When a F–O defect pair (F_i–O_i) in 4H-CSi (4H polytype, charge state +1, point group Cs) is calculated with PBEsol at r2SCAN's lattice, the O-C bond distance at the defect site is 1.392 Å and the F-C bond distance at the defect site is 1.445 Å. We ran r2SCAN+rVV10 on an O atom (bonded to C) of intact adsorbed W(CO)6 on hydroxylated (-111) face of monoclinic-phase HfO2 bearing 2.3 terminal and 2.3 bridging OH groups per square nanometer (coverage 0.76 × 10¹⁴ cm⁻²) (remark: a bond of the surface opens) and found that its bond length d(O-C) is 1.15 Å and its vertical distance above the highest heavy atom of the adsorbate-free surface is 4.5 Å. When an O atom (in C5H2F5O2; bonded to C, and to Ti of the surface; accepting an H bond from O) of reacted hexafluoroacetylacetone (enol) (split into C5H2F5O2 (on Ti) and F (on Ti)) on clean TiN(100) slab (coverage 0.86 × 10¹⁴ cm⁻²) is calculated with r2SCAN+rVV10 (remark: other products may be lower), the bond length d(O-C) is 1.33 Å, the O–Ti(surf) bond length is 2.06 Å, the H-bond distance as acceptor, measured to the H on the donor O is 1.64 Å and the vertical distance above the highest heavy atom of the adsorbate-free surface is 2.1 Å. We ran r2SCAN+rVV10 on an O atom (in C2H5O; bonded to C, and to Si of the surface) of reacted MeCHO (turned into C2H5O (with H from the slab, on Si)) on H:Si0.5Ge0.5(100)-(2×1) with both atoms of every dimer singly H-terminated (coverage 0.82 × 10¹⁴ cm⁻²) (remark: one random arrangement of the alloy; other products may be lower) and found that its bond length d(O-C) is 1.43 Å, its O–Si(surf) bond length is 1.65 Å and its vertical distance above the highest heavy atom of the adsorbate-free surface is 1.5 Å. We ran r2SCAN+rVV10 on an O atom (bonded to C, and to Mo of the surface) of intact adsorbed RuCpEt(CO)2 on Mo(110), with half a layer of O in threefold hollows (2×1) (coverage 0.89 per nm²) and found that its bond length d(O-C) is 1.24 Å, its O–Mo(surf) bond length is 2.20 Å and its vertical distance above the highest heavy atom of the adsorbate-free surface is 1.1 Å. When an O atom (in a molecule with no bond to the surface; bonded to C; accepting 2 H bonds from O) of intact adsorbed acetic acid on hydroxylated α-cristobalite SiO2(101) (single silanols, 4.9 OH/nm²) (coverage 0.61 × 10¹⁴ cm⁻²) is calculated with r2SCAN+rVV10, the bond length d(O-C) is 1.23 Å, the min. accepted H-bond length (H···A, donor O) is 1.66 Å and the vertical distance above the highest heavy atom of the adsorbate-free surface is 1.2 Å. When an O atom (in CO; bonded to C) of reacted COS (split into CO (on Co) and S (on Co and Si)) on clean CoSi2(111) surface with Si–Co–Si trilayer termination (coverage 0.91 × 10¹⁴ cm⁻²) is calculated with r2SCAN+rVV10 (remark: other products may be lower), the bond length d(O-C) is 1.15 Å and the vertical distance above the highest heavy atom of the adsorbate-free surface is 2.6 Å. We ran r2SCAN+rVV10 on an O atom (in COS; bonded to C) of reacted COS (inserted into a surface Si-Si bond) on H-terminated Si(100)-(2×1) (one H per dimer atom) (coverage 0.85 × 10¹⁴ cm⁻²) (remark: other products may be lower) and found that its bond length d(O-C) is 1.20 Å and its vertical distance above the highest heavy atom of the adsorbate-free surface is 2.8 Å.